First-principles data

Crystal & Symmetry & Case & Theory & Remark & Result \\
\hline
SiHCl3 adsorbed on Si-terminated MnP-type RhSi(011) (axes b < a < c) precovered with 10.1 F per nm² & - & 1.58 nm² cell & r2SCAN+rVV10//rev-vdW-DF2 & the same calculation in rev-vdW-DF2 missed its lab check on clean surfaces; the surface itself rearranges; the layer rearranges into a lower form than its reference; may include a further rebuilding of the surface & adsorption energy (negative values indicate binding) -0.58 eV \\
ordered Hf$_{0.5}$Zr$_{0.5}$O$_2$ & Pc, no. 7 & Ti–Y defect pair (Ti$_{Hf}$–Y$_{Hf}$), polar orthorhombic phase, Hf and Zr in alternate (001) planes, charge 0, spin 1/2, about C1 symmetry, nucleus: Ti with 7 O at 1.87 to 2.35 Å, part of the defect, 2.14 Å from the atom with the most spin & r2SCAN on HSE06 geometries & not checked against measurements; a lower, rearranged state exists & e²qQ/h of ⁴⁷Ti 35.8 MHz \\
hydroxylated m-HfO$_2$($\bar{1}$11) with 2.3 terminal and 2.3 bridging OH groups per nm² & - & band of the bend of OH bonded to two Hf (the higher in wavenumber of 2 such; 3 modes per cell) at the reacting site before the step O-H* + TiCl4 → O-TiCl3* + HCl, lateral cell size 1.3 nm² & PBEsol & not checked against measurements; rough, from few k-points & total in-plane IR intensity per cell (both components added) 310 km/mol \\
*CoH(PF$_3$)$_3$ → *Co(PF$_3$)$_3$ + *H over Co(0001) & - & - & harmonic transition-state theory on RPBE//rev-vdW-DF2 & - & log10 k$_f$(200 °C) in s⁻¹ 9.7; log10 k$_f$(300 °C) in s⁻¹ 10.2; log10 k$_f$(400 °C) in s⁻¹ 10.5 \\
an N dangling bond (backed by two Si) near the interface of Si3N4 on Si(001) & - & 3.0 Å into the amorphous Si3N4 from interface 1, total charge 0, reaction: N-H → bare N + H on a nearby anion & HISS + transition-state theory with a kT/h prefactor & one path at one site in one model; not checked against measurements & order of magnitude, log10(k/s⁻¹), of the forward rate with zero-point vibrational energy correction at 125 °C -12.7; order of magnitude, log10(k/s⁻¹), of the forward rate with zero-point vibrational energy correction at 400 °C -2.0; log10 of the ZPE-corrected reverse rate constant in s⁻¹ at 125 °C -0.6; log10 of the ZPE-corrected reverse rate constant in s⁻¹ at 400 °C 5.2 \\
(110) surface of germanium with every outermost atom terminated by a single hydrogen atom & - & etch step (*Ge)(*GeH)GeBr2 → the surface without it + GeBr2(g) (GeBr2 leaving; once the site has reacted with 1 HBr), periodic slab with a lateral area of 1.36 nm² & RPBE//r2SCAN+rVV10 & not checked against measurements & reaction energy to the adsorbed products, before desorption -0.77 eV \\
wurtzite zinc monoxide & - & Ag–Si defect pair (Ag$_{Zn}$–Si$_{Zn}$), charge +2, spin 1/2, about C1 symmetry, nucleus: Zn with 4 O at 1.96 to 2.02 Å, 2.95 Å from the atom with the most spin & HSE06 & the isotropic part lacks core polarization & ⁶⁷Zn isotropic hyperfine interaction A$_{iso}$ -6.02 MHz; axial component (A∥ − A$_{iso}$)/2 of the ⁶⁷Zn hyperfine tensor -0.82 MHz \\
GaAs (F-43m) with Sn on 1.56% of the As sites (3.4×10²⁰ cm⁻³) & - & periodic array of neutral dopants, at the undoped r2SCAN lattice & r2SCAN & - & mean stress-free linear lattice strain 0.143 %; Δa/a per unit doping concentration 4.15 Å3 \\
the aqueous cleavage of the Ge-Ge bond of GeH(GeH3)(OH)-GeH3 (a cluster model of germanium) by HF2⁻ with NH4⁺ & - & 3 further explicit waters, etchant at 1 mol/L, its parts already together, direct path with no adduct & ωB97M-V/SMD//B3LYP-D4 & this method missed its lab check; the change with temperature is unreliable; a lower path may exist; ωB97M-V's barriers for Ge and SiGe are far above those from measured etch rates & effective activation Gibbs energy at 80 °C (maximum rise above the lowest preceding minimum, reactants included) 146.5 kJ/mol; decadic logarithm of the Eyring–Polanyi rate per bond in s⁻¹ at 80 °C with the pre-formed etchant complex at 1 mol dm⁻³ -8.8 \\
amorphous ternary oxide containing indium and zinc in a mole ratio of 1 to 2 & - & O atom (bonded to 1 In and 3 Zn at 1.91 to 2.08 Å), pristine structure from quench run 3 & HSE06 on r2SCAN geometries & such values missed their lab check; a learned potential made the glass & C_Q (e²qQ/h) of ¹⁷O 2.94 MHz \\
Zn substituting for Hf near the a-HfO$_2$/a-InGaZn$_4$O$_7$ interface & - & z = 1.0 Å into a-HfO$_2$ (z = 0 at interface 2), bonding neighbors: 7 O & TASK & one site in one model; a metastable level in HSE06; includes a wider rearrangement of the stack; involves a charge at which the stack's own anions bond to each other; the same calculation in HSE06 missed its lab check & Fermi level above the amorphous InGaZn$_4$O$_7$ VBM at which charge states +1 and 0 have equal formation energy 0.40 eV \\
α-aluminum(III) oxide & R$\bar{3}$c, no. 167 & Al-site Ta, spin magnetic moments of 0 and 1 μB in charge states +2 and +1, respectively & DD-r2SCAN & - & charge-state transition level (+/2+) referenced to the VBM 5.31 eV; charge-state transition level (+/2+) under the CBM 4.84 eV \\